Computed values

Q: What does HSE06 on r2SCAN geometries give for an H atom (neighbours Ga at 1.70 Å (which has 4 O), In at 1.83 Å (4 O); nearest O at 2.25 and 2.50 Å) at an O vacancy with one H 2.4 Å away (charge 0; as H on metal; the missing O was bonded to 2 In and 1 Ga; the metals nearest to the vacant site are Ga at 1.7 Å, In at 2.0 Å, In at 2.6 Å, In at 3.1 Å and Ga at 3.5 Å) in amorphous InGaO_x (In/Ga = 1/2) (remark: not checked against measurements; a learned potential made the glass; this form is never the stable one in HSE06)?
A: The ¹H isotropic hyperfine coupling constant is 21.4 MHz, the ¹H hyperfine coupling tensor principal component (smallest in magnitude) is 19.6 MHz, the ¹H hyperfine coupling tensor principal component (intermediate in magnitude) is 19.8 MHz and the ¹H hyperfine coupling tensor principal component (largest in magnitude) is 24.7 MHz.

Task: estimate the r2SCAN+rVV10//rev-vdW-DF2 result for atomic C on C-precovered Rh(211) (5.6 C/nm²) (surface cell area 1.07 nm²) (remark: the same calculation in rev-vdW-DF2 missed its lab check on clean surfaces; the layer has a lower arrangement that the search missed; the slab's lower magnetic state isn't used).
Answer: ΔE_form (ref. CH4(g) and H2(g)) 1.67 eV and change in adsorption energy relative to the clean surface (positive = weaker binding) 0.74 eV

Q: What does ωB97X-D3(BJ) give for the transition state of the gas-phase ligand exchange PtF6 + TiCl4 → PtClF5 + TiCl3F (triplet path)?
A: The bond-forming Ti···F distance is 1.78 Å and the Mayer bond order of the forming Ti-F bond is 0.89.

Q: What does ωB97M-V/SMD//B3LYP-D4 give for the process H3PO4 + Se(GeH3)(GeH2OH) → P(O)(OH)2(OGeH2OH) + SeH(GeH3) in the aqueous phase (un-ionized molecules at 1 M in pure water, without explicit solvation) (remark: checked against only a few measurements)?
A: The G(products) − G(reactants) at 25 °C is 8.6 kJ mol⁻¹ and the electronic energy of reaction is 9.5 kJ mol⁻¹.

Q: What does PBE0-D4//rev-vdW-DF2 give for solid Cu(C7H11N2)(C6H12) (C7H11N2 has SMILES CC([NH-])=CC1=NCCC1, C6H12 has SMILES C=CC(C)(C)C) (P212121 molecular crystal, primitive cell of 4 formula units) (remark: the same calculation in rev-vdW-DF2 missed its lab check on differences between like compounds; melting and decomposition are ignored; this method overstates metal-organics' vapor pressures, on average over tenfold)?
A: The log10 of the 25 °C saturation vapor pressure in Pa is -0.2, the log10 of the 75 °C saturation vapor pressure in Pa is 2.2, the log10 of the 125 °C saturation vapor pressure in Pa is 4.0, the log10 of the 175 °C saturation vapor pressure in Pa is 5.4 and the subl. temp. (VP = 1 mmHg) is 346 K.

Q: What does vdW-DF2 give for ruthenocene on a pristine RuAl(110) surface (molecular adsorbate, areal density 1.00 nm⁻²) (remark: the same calculation in r2SCAN+rVV10 missed its lab check; partly dissociated, with a bond stretched by over 18%; at best metastable, as a reacted form is lower in r2SCAN+rVV10)?
A: The E_ads (negative for stable adsorption) is -0.02 eV.

Task: estimate the RPBE//rev-vdW-DF2 result for the reaction AlCpI* → Al(Cp)* + I* on Al-terminated Ni2Al3(10-11).
Answer: E_a from the adsorbed reactant 0.07 eV

Task: estimate the HSE06//r2SCAN+rVV10 result for the removal of one surface atom as SiF2(g) on Si(111) surface with every top-layer Si capped by one OH, after 2.6 OH per nm² are exchanged for F (1.15 nm² surface cell) (remark: not checked against measurements; an upper bound).
Answer: E_removal (easiest site found, any ligands from the surface) 4.38 eV

Q: What does LAK on r2SCAN geometries give for an O atom (bonded to 1 In, 1 Ga and 2 Zn; to 1 In and 3 Zn without the defect; 1.72 Å from the defect) at an O vacancy (charge 0; the missing O was bonded to 2 Ga and 1 Zn; nearest metals Ga at 1.0 Å, Ga at 2.0 Å, Zn at 2.4 Å, Zn at 3.1 Å and Zn at 3.6 Å) in amorphous mixed oxide of indium, gallium and zinc in the atomic proportions 1:3:6 (remark: such values missed their lab check; a learned potential made the glass)?
A: The C_Q(¹⁷O) is 2.87 MHz.

Task: estimate the PBEsol ΔSCF on r2SCAN+rVV10 geometries result for a C atom (bonded to 2 H, N and C) of intact adsorbed HNEtMe on bare α-Al2O3(0001) (coverage 0.73 per nm²) (remark: not checked against measurements).
Answer: core-level C 1s binding-energy shift (relative to C bonded to 2 H, N and C in gaseous HNEtMe) 0.28 eV

Task: estimate the r2SCAN ΔSCF on HSE06 geometries result for an O atom (bonded to 4 Hf at 2.10 to 2.17 Å; 3.4 Å from the defect's centre; 5.7 Å into the amorphous HfO2 from the interface) at interstitial H (charge +1; 5.6 Å into the amorphous HfO2 from the interface) in a stack of HfO2 on In3GaZn2O8 (both amorphous) (remark: atoms' shifts narrowly missed their lab check; one small model of the interface).
Answer: O 1s core-electron binding energy shift (ΔCEBE), zeroed at the interior average of the amorphous HfO2 film without the defect 0.60 eV

Task: estimate the r2SCAN-D4/SMD//B3LYP-D4 with no outer waters result for the aqueous equilibrium [La(H2O)9]³⁺ + C10H12N2O8⁴⁻ ⇌ [La(C10H12N2O8)(H2O)3]⁻ + 6 H2O (ligand, in any protonation state: ethylenediaminetetraacetate) (remark: the same calculation in ωB97M-V/SMD missed its lab check; the method's mean absolute error on like measurements is 10.1 log units).
Answer: binding constant expressed as log10 K at 25 °C 35.7

Q: What does r2SCAN+rVV10 give for the band of the symmetric Ga-O stretch of OH bonded to Ga (mixed with the Ga-O stretch of O bonded to Ga and Si; one mode per cell) at the reacting site before the step Ga-O-H* + HfCl4 → Ga-O-HfCl3* + HCl (earlier: GaMe3 binds at O-H and loses Me as CH4, then H2O replaces the grafted group's Me with OH, releasing CH4 (twice)) on alpha-cristobalite SiO2 (101) surface carrying 4.9 × 10¹⁴ single silanols/cm² (cell area 1.6 nm²) (remark: less sure, as it couples to atoms that were held)?
A: The contribution of the assigned motion to the band is 48 %.

Task: estimate the r²SCAN result for a substitutional O impurity at the As site (OAs) in zinc-blende AlAs (charge -1, Cs symmetry, local vibrational mode: the 3rd highest of 8, mostly of atoms other than the defect's O, in a phonon gap) (remark: its lab check passed, but had no case like this).
Answer: ω_harm 295 cm⁻¹, harmonic wavenumber for a supercell of 64 lattice sites with single-k-point sampling 294 cm⁻¹ and harmonic wavenumber after ¹⁶O → ¹⁸O isotopic substitution of the defect's oxygen 293 cm⁻¹

Q: What does PBEsol (partly with r2SCAN force constants) + T-matrix and Boltzmann transport give for a substitutional Cr impurity at the Mg site (CrMg) in MgO [Fm-3m, cubic] (neutral charge state, spin moment 4 μ_B, defect density 1×10²⁰ cm⁻³) (remark: the same calculation in r2SCAN missed its lab check; leaves out scattering by the defect's spin or reorientation; sensitive to a small gap between the defect's levels)?
A: The average inverse relaxation time for phonon-defect scattering at 2 THz (force-constant change ΔK only) is 0.80 ns⁻¹, the average inverse relaxation time for phonon-defect scattering at 3 THz (force-constant change ΔK only) is 3.9 ns⁻¹, the average inverse relaxation time for phonon-defect scattering at 4 THz (force-constant change ΔK only) is 11 ns⁻¹, the average inverse relaxation time for phonon-defect scattering at 6 THz (force-constant change ΔK only) is 42 ns⁻¹, the average inverse relaxation time for phonon-defect scattering at 8 THz (force-constant change ΔK only) is 47 ns⁻¹ and the average inverse relaxation time for phonon-defect scattering at 12 THz (force-constant change ΔK only) is 73 ns⁻¹.

Task: estimate the PBEsol on HSE06 geometries result for an Al–Al defect pair (AlSi–AlSi) in O4SiZr [I41/amd, tetragonal] (charge -1, spin 1/2, about Cs symmetry, nucleus: Si with 4 O at 1.62 to 1.63 Å, 3.55 Å from the atom with the most spin, mean of 2 alike) (remark: this charge is never the stable one; the isotropic part lacks core polarization).
Answer: isotropic ²⁹Si hyperfine parameter A_iso 1.80 MHz and silicon-29 dipolar hyperfine coupling constant (A∥ − A_iso)/2 -0.16 MHz

Task: estimate the r2SCAN with semicore states result for an O atom (bonded to 4 In at 2.07 to 2.23 Å) in In2O3 (amorphous) (pristine, quenched model 6) (remark: such values missed their lab check; a learned potential made the glass).
Answer: C_Q(¹⁷O) -3.14 MHz

Task: estimate the RPBE ΔSCF on r2SCAN+rVV10 geometries result for a surface Co atom (bonded to 9 Co, and to Ga of the adsorbate; level with the adsorbate-free surface's top heavy atom; one of 2 alike) beside intact adsorbed GaMe3 on bare Co(0001) surface (1.19 nm⁻² coverage) (remark: its lab check passed, but had no case like this; at best metastable, as a reacted form is lower; about the mean of a spin-split line).
Answer: cobalt 2p3/2 core-electron binding energy shift (ΔCEBE) from the same level in the substrate -0.14 eV

Task: estimate the HSE06 ΔSCF on r2SCAN+rVV10 geometries result for a C atom (in CH3O3S; bonded to 3 H and S) of the adsorbed product of the step OH* + MeSO3H → O3SMe* + H2O on hydroxylated (001) face of anatase-phase TiO2 bearing 4.7 terminal OH groups per square nanometer (0.78 nm⁻² coverage) (remark: its lab check passed, but had no case like this; the real surface's full reconstruction is left out; the product may have lower forms).
Answer: BE(C 1s) relative to E_vac of the surface prior to adsorption (single-line experimental calibration) 291.28 eV

Q: What does TASK on r2SCAN geometries give for O-substituted BAs (F-43m, 1.56% O occupancy on the As site, 5.7×10²⁰ cm⁻³) (neutral dopants in a periodic supercell, undoped r2SCAN lattice parameters, C_2v site symmetry, without SOC) (remark: not checked against measurements; another form is close in energy, and other methods may prefer it)?
A: The calculated Ē_IB,maj − E_VBM of the lowest in-gap impurity band is 0.18 eV, the calculated minimum energy of the lowest spin-majority impurity band in the band gap, measured from the valence band maximum is 0.09 eV, the calculated upper band edge of the lowest majority-channel dopant band within the bandgap, referenced to the VBM is 0.30 eV, the lowest in-gap impurity-band filling (majority spin) is 100 %, the share on O of the lowest majority-spin impurity band in the gap is 5 % and the oxygen-neighbour weight of the lowest majority-spin impurity band in the gap is 43 %.

Q: What does DD-PBE0 on HSE06 geometries give for a vacancy–P defect pair (VSi–PSi) in hafnon (HfO4Si) (charge 0, spin 1/2, about C1 symmetry, nucleus: Hf with 8 O at 1.96 to 2.41 Å, 3.18 Å from the atom with the most spin)?
A: The ∫(ρ↑ − ρ↓) dV over the atom's Voronoi cell is -0.001 electrons.

Q: What does HSE06 give for a missing Te atom (VTe) in TeZn [F-43m, cubic] (M_tot = 0 μ_B at q = +2, M_tot = 1 μ_B at q = +1) (remark: one charge is never the lowest (negative U); one vibration describes it poorly; from an extrapolated curve; such barriers missed their lab check, and real ones can be far lower)?
A: The classical electron capture barrier at charge +2 from the configuration coordinate diagram is 0.01 eV.

Q: What does ωB97M-V/SMD//B3LYP-D4 give for the second intermediate in the aqueous cleavage of the Si-O bond of SiF3-OTi(OH)3 (a cluster model of a silicate of Ti) by H3PO4 (3 further explicit waters, etchant at 1 mol/L, associative path; at this point: adduct)?
A: The Wiberg index of the scissile Si–O bond to the leaving group is 0.67, the charge of the central Si in Knizia's intrinsic atomic orbital scheme is 2.01 e and the net atomic charge of the leaving O from IAO population analysis is -0.88 e.

Q: What does harmonic transition-state theory on rev-vdW-DF2 give for the HfSi(210) surface reaction SiH2N(CH3)2* → SiHN(CH3)2* + H* (Si-terminated slab, cell edges b < c < a) (remark: this method missed its lab check on barriers)?
A: The log₁₀ of the forward rate constant k_f (s⁻¹) at 200 °C is 10.9, the log₁₀ of the forward rate constant k_f (s⁻¹) at 300 °C is 11.3, the log₁₀ of the forward rate constant k_f (s⁻¹) at 400 °C is 11.6 and the common logarithm of the rate constant of the back reaction in s⁻¹ per site, at 300 °C and unit coverages is 11.1.